Computed values

r²SCAN + spin-orbit coupling gives orthorhombic AuNa$_2$Sb (Cmcm) (remark: The undoped crystal's own electrons and holes change the coefficient by 10 μV/K or more up to 10¹⁹ per cm³ at 600 K and up to 10¹⁹ at 900 K, and the second set's often at heavier doping and lower temperature too. Those values, of which some even have their sign reversed, hang on the gap, and on giving electrons and holes the same relaxation time. r2SCAN usually makes a gap too narrow. HSE06 gives these bands a gap of 0.53 eV) an intrinsic Seebeck coefficient along the c axis at room temperature of 46 μV/K, an intrinsic Seebeck coefficient along the c axis at 600 K of -1 μV/K and an intrinsic Seebeck coefficient along the c axis at 900 K of -38 μV/K.